First-principles data

* CaSn2Sb2 (R-3m, #166), 121Sb Mössbauer spectroscopy: r2SCAN+rVV10 isomer shift against InSb (Sb) 0.43 mm/s, quadrupole coupling (Sb) 2.88 mm/s, field gradient Vzz (Sb) -6.58 ×10²¹ V/m², field gradient's asymmetry (Sb) 0.00
* NdSbO4 (P21/c, #14), 121Sb Mössbauer spectroscopy: r²SCAN isomer shift against InSb (Sb) 8.09 mm/s, quadrupole coupling (Sb) -3.09 mm/s, field gradient Vzz (Sb) 7.04 ×10²¹ V/m², field gradient's asymmetry (Sb) 0.21
* LaTiSbO6 (Pna21, #33), 121Sb Mössbauer spectroscopy: r²SCAN isomer shift against InSb (Sb) 8.36 mm/s, quadrupole coupling (Sb) 1.10 mm/s, field gradient Vzz (Sb) -2.50 ×10²¹ V/m², field gradient's asymmetry (Sb) 0.88
* CsMnSbSe3 (Cmc21, #36), 121Sb Mössbauer spectroscopy: r2SCAN+rVV10 isomer shift against InSb (Sb) -7.39 mm/s, quadrupole coupling (Sb) 1.80 mm/s, field gradient Vzz (Sb) -4.11 ×10²¹ V/m², field gradient's asymmetry (Sb) 0.25
* RaSrInSbO6 (F-43m), 121Sb Mössbauer spectrum: r²SCAN isomer shift against InSb (Sb) 8.44 mm/s, quadrupole coupling (Sb) 0.00 mm/s
* AgSb(SO4)2 (R-3, #148), 121Sb Mössbauer spectroscopy: r²SCAN isomer shift against InSb (Sb) -12.95 mm/s, quadrupole coupling (Sb) 0.45 mm/s, field gradient Vzz (Sb) -1.02 ×10²¹ V/m², field gradient's asymmetry (Sb) 0.00
* Ba2MnSbSe5 (Cmc21, #36), 121Sb Mössbauer spectroscopy: r2SCAN+rVV10 isomer shift against InSb (Sb) -6.79 mm/s, quadrupole coupling (Sb) 6.15 mm/s, field gradient Vzz (Sb) -14.0 ×10²¹ V/m², field gradient's asymmetry (Sb) 0.14
* Co2PtSb6 (P-31m, #162), 121Sb Mössbauer spectroscopy: r²SCAN isomer shift against InSb (Sb) -0.59 mm/s, quadrupole coupling (Sb) -9.30 mm/s, field gradient Vzz (Sb) 21.2 ×10²¹ V/m², field gradient's asymmetry (Sb) 0.52
* MnV2SbO8 (Cmmm), 121Sb Mössbauer spectrum: r²SCAN isomer shift against InSb (Sb) 8.14 mm/s, quadrupole coupling (Sb) 3.56 mm/s, field gradient Vzz (Sb) -8.13 ×10²¹ V/m², field gradient's asymmetry (Sb) 0.44
* LaPd2SnSb (P4/nmm, #129), 121Sb Mössbauer spectroscopy: r²SCAN isomer shift against InSb (Sb) 1.81 mm/s, quadrupole coupling (Sb) -2.00 mm/s, field gradient Vzz (Sb) 4.57 ×10²¹ V/m², field gradient's asymmetry (Sb) 0.00
* CdZnSn2Sb4 (I-4, #82), 121Sb Mössbauer spectroscopy: r2SCAN+rVV10 isomer shift against InSb (Sb) -0.04 mm/s, quadrupole coupling (Sb) 11.08 mm/s, field gradient Vzz (Sb) -25.3 ×10²¹ V/m², field gradient's asymmetry (Sb) 0.66
* CuSb(PO4)2 (P21/m, #11), 121Sb Mössbauer spectroscopy: r²SCAN isomer shift against InSb (Sb) -2.77 mm/s, quadrupole coupling (Sb) -2.15 mm/s, field gradient Vzz (Sb) 4.89 ×10²¹ V/m², field gradient's asymmetry (Sb) 0.19
* Ca10Bi3Sb3 (P-62m, #189), 121Sb Mössbauer spectroscopy: r2SCAN+rVV10 isomer shift against InSb (Sb) 1.36 mm/s, quadrupole coupling (Sb) 1.88 mm/s, field gradient Vzz (Sb) 4.29 ×10²¹ V/m², field gradient's asymmetry (Sb) 0.99
* Ti6ZnSb2 (P-62m, #189), 121Sb Mössbauer spectroscopy: r²SCAN isomer shift against InSb (Sb) 2.14 mm/s, quadrupole coupling (Sb) -3.00 mm/s, field gradient Vzz (Sb) 6.84 ×10²¹ V/m², field gradient's asymmetry (Sb) 0.00
* MnSnSbO6 (C2/c), 121Sb Mössbauer spectrum: r²SCAN isomer shift against InSb (Sb) 7.80 mm/s, quadrupole coupling (Sb) -3.84 mm/s, field gradient Vzz (Sb) 8.75 ×10²¹ V/m², field gradient's asymmetry (Sb) 0.31
* RbCdSbS3 (P21/m, #11), 121Sb Mössbauer spectroscopy: r2SCAN+rVV10 isomer shift against InSb (Sb) -6.66 mm/s, quadrupole coupling (Sb) 10.48 mm/s, field gradient Vzz (Sb) -23.9 ×10²¹ V/m², field gradient's asymmetry (Sb) 0.05